Simulation summary

- IrAg2CuAl4 (P3m1), -1.6% uniaxial strain along [11-20]: GGA-PBEsol (remark: without LO-TO splitting) maximum zone-center phonon frequency (no LO-TO splitting) 388 cm⁻¹
- WC-type NbN (P-6m2): GGA-PBEsol (remark: without LO-TO splitting) maximum zone-center phonon frequency (no LO-TO splitting) 547 cm⁻¹
- Ge3Si6C (Cm), +3% uniaxial strain along [001], other dimensions held: GGA-PBEsol (remark: without LO-TO splitting) maximum zone-center phonon frequency (no LO-TO splitting) 602 cm⁻¹
- orthorhombic GaB4P4Sb (Imm2): r2SCAN meta-GGA (remark: without LO-TO splitting) maximum zone-center phonon frequency (no LO-TO splitting) 735 cm⁻¹
- tetragonal Ba2Cu (I4/mmm): HISS (remark: without LO-TO splitting) maximum zone-center phonon frequency (no LO-TO splitting) 94 cm⁻¹
- tetragonal CuSiP2 (I-42d), lattice fixed to that of CuGeP2: PET-MAD-S 1.6 (machine-learned potential) (remark: without LO-TO splitting) maximum zone-center phonon frequency (no LO-TO splitting) 419 cm⁻¹
- orthorhombic BeCd2O3 (Imm2): GGA-PBEsol (remark: without LO-TO splitting) maximum zone-center phonon frequency (no LO-TO splitting) 750 cm⁻¹
- tetragonal Sc8Zr2ZnIn (I4/mmm): HSE06 hybrid DFT (remark: without LO-TO splitting) maximum zone-center phonon frequency (no LO-TO splitting) 230 cm⁻¹
- orthorhombic Be4SO3 (Amm2), (001) plane strained biaxially by +2%, remaining dimensions unchanged: r2SCAN+D3(BJ) (remark: without LO-TO splitting) maximum zone-center phonon frequency (no LO-TO splitting) 893 cm⁻¹
- CuSiAsS (R3m): PET-OMAD-S (machine-learned potential) (remark: without LO-TO splitting) maximum zone-center phonon frequency (no LO-TO splitting) 546 cm⁻¹
- SrGa2O4 (P21/m): r2SCAN meta-GGA (remark: without LO-TO splitting) maximum zone-center phonon frequency (no LO-TO splitting) 626 cm⁻¹
- tetragonal Ta2Se (P4/nmm), (001) biaxial strain, ε = +3%: rVV10 (remark: without LO-TO splitting) maximum zone-center phonon frequency (no LO-TO splitting) 209 cm⁻¹
- GeSiC (Imm2): r2SCAN meta-GGA (remark: without LO-TO splitting) maximum zone-center phonon frequency (no LO-TO splitting) 688 cm⁻¹
- delta-AuSn: GGA-PBEsol (remark: without LO-TO splitting) maximum zone-center phonon frequency (no LO-TO splitting) 162 cm⁻¹
- tetragonal PdNi2Ga (P4/mmm), (110) biaxial strain, ε = -0.8%: HSE06 hybrid DFT (remark: doubtful: it relaxed to a cell whose proportions differ from the given one's by over 8%; without LO-TO splitting) maximum zone-center phonon frequency (no LO-TO splitting) 250 cm⁻¹
- tetragonal Hf4ZrN4 (I4/m): SevenNet-l3i5 (machine-learned potential) (remark: without LO-TO splitting) maximum zone-center phonon frequency (no LO-TO splitting) 460 cm⁻¹
- tetragonal Al5P4As (I-4m2): PET-OMat-S (machine-learned potential) (remark: without LO-TO splitting) maximum zone-center phonon frequency (no LO-TO splitting) 466 cm⁻¹
- rhombohedral BaNiSn2 (R-3m), lattice fixed to that of BaPdSn2: MACE-MPA-0 (machine-learned potential) (remark: without LO-TO splitting) maximum zone-center phonon frequency (no LO-TO splitting) 124 cm⁻¹
- tetragonal Si13C (I-4m2), lattice fixed to that of Ge13C: r2SCAN meta-GGA (remark: without LO-TO splitting) maximum zone-center phonon frequency (no LO-TO splitting) 514 cm⁻¹
- tetragonal RhPt2Sn (P4/mmm), +1.2% uniaxial strain parallel to [110]: GGA-PBEsol (remark: without LO-TO splitting) maximum zone-center phonon frequency (no LO-TO splitting) 203 cm⁻¹
- Sr3Ga3Ge2SbO14 (P321), +3% biaxial strain in the (0001) plane: GGA-PBEsol (remark: without LO-TO splitting) maximum zone-center phonon frequency (no LO-TO splitting) 782 cm⁻¹
- Rb2HfBr4I2 (C2/m), +2.4% uniaxial strain along [010], other dimensions held: r2SCAN meta-GGA (remark: without LO-TO splitting) maximum zone-center phonon frequency (no LO-TO splitting) 193 cm⁻¹
- triclinic SnGe7Si4 (P1), (001) plane strained biaxially by +1.6%, remaining dimensions unchanged: GGA-PBEsol (remark: without LO-TO splitting) maximum zone-center phonon frequency (no LO-TO splitting) 440 cm⁻¹
- In3Al4P4As3 (R3m): GGA-PBEsol (remark: without LO-TO splitting) maximum zone-center phonon frequency (no LO-TO splitting) 444 cm⁻¹